DFT results

Q: What does HSE06 give for the point defect O_F in PrSF (P4/nmm) (25% O substitution) (remark: doubtful)?
A: The total magnetization of the cell is 7.519 μ_B and the maximum local spin moment is 1.883 μ_B.

Task: estimate the optB88-vdW result for the point defect Te_Bi in Sr3Bi2 (R-3) (16.7% Te substitution) (remark: doubtful).
Answer: total magnetization of the cell 0.000 μ_B and maximum local spin moment 0.000 μ_B

Task: estimate the PBEsol result for the point defect Re_Sr in Sr2SnO4 (P4_2/ncm) (substituted fraction x = 1/8) (remark: doubtful: the moment doesn't fit the electron count, so bands are partly filled on this k-mesh).
Answer: total magnetization of the cell 1.125 μ_B and maximum local spin moment 0.832 μ_B

Q: What does r²SCAN+rVV10 give for Sb substituting for S in zinc-blende BeS (F-43m) (1 in 27)?
A: The total magnetization of the cell is 1 μ_B and the maximum local spin moment is 0.202 μ_B.

Task: estimate the AM05 result for the point defect Ge_Al in Sr2AlNbO6 (Fm-3m) (substituted fraction x = 1/4) (remark: doubtful).
Answer: total magnetization of the cell 0.018 μ_B and maximum local spin moment 0.006 μ_B

Q: What does PBEsol give for the point defect Al_As× (site 1 of 4) in GaAl6As7 (I-4m2) (28-site supercell) (remark: doubtful)?
A: The total magnetization of the cell is 0.484 μ_B and the maximum local spin moment is 0.072 μ_B.

Q: What does WC give for the point defect P_O (site 2 of 3) in Ba2WO3F4 (Cc) (substituted fraction x = 1/12)?
A: The total magnetization of the cell is 1 μ_B and the maximum local spin moment is 0.634 μ_B.

Task: estimate the AK13 result for the point defect Va_Sb× in SbVO4 (I4_1md) (24-site supercell).
Answer: total magnetization of the cell 3 μ_B and maximum local spin moment 1.523 μ_B

Q: What does PBEsol give for the point defect Va_Mn× in post-perovskite MnGeO3 (30-site supercell) (remark: not the ground state; doubtful: two programs disagree under PBEsol)?
A: The total magnetization of the cell is 23 μ_B.

Task: estimate the PBEsol result for V substituting for Cr in Cu2CoCrO4 (C2/m) (1 in 4).
Answer: total magnetization of the cell 1 μ_B and maximum local spin moment 2.282 μ_B

Task: estimate the r²SCAN+D3(BJ) result for V substituting for Hf in NaBiHf2O6 (C2/m) (1 in 6).
Answer: total magnetization of the cell 1 μ_B

Task: estimate the DD-RSH-CAM result for the point defect Ta_Hf in K2PbHfSe4 (P2/m) (substituted fraction x = 1/4).
Answer: total magnetization of the cell 1 μ_B and maximum local spin moment 0.714 μ_B

Q: What does PBEsol give for the point defect As_S (site 1 of 2) in SrGa2S4 (Cccm) (substituted fraction x = 1/32)?
A: The total magnetization of the cell is 1 μ_B and the maximum local spin moment is 0.375 μ_B.

Q: What does v2-sregTM give for the point defect Va_K× in K2Pb2O3 (I2_13) (28-site supercell) (remark: doubtful)?
A: The total magnetization of the cell is 0.490 μ_B and the maximum local spin moment is 0.040 μ_B.

Q: What does HLE16 give for the point defect Va_O× (site 1 of 3) in namansilite (NaMnSi2O6) (40-site supercell)?
A: The total magnetization of the cell is 18 μ_B and the maximum local spin moment is 4.574 μ_B.

Task: estimate the BLYP result for the point defect Sn_As in LaAsO4 (I4_1/a) (substituted fraction x = 1/4).
Answer: total magnetization of the cell 1 μ_B and maximum local spin moment 0.130 μ_B